Calculated properties

a mean-field microkinetic model on RPBE//rev-vdW-DF2 (worse than guessing on published processes) gives the AB-type thermal ALD process for Ir on Ir(211) (A = Ir(butadiene)Cp, B = NH₃) (doses: 10 Pa for 2 s then 100 Pa for 10 s, with 5 s purges) (remark: this model missed its lab check; every site acts as a step edge in the model; the precursor already loosens a ligand as it lands; the model has no sink for the precursor's carbon, so any that stays limits growth; self-limited growth, with solid C favoured; not yet steady) a net growth per cycle (GPC) of Ir at 200 °C of 0.39 atoms/nm².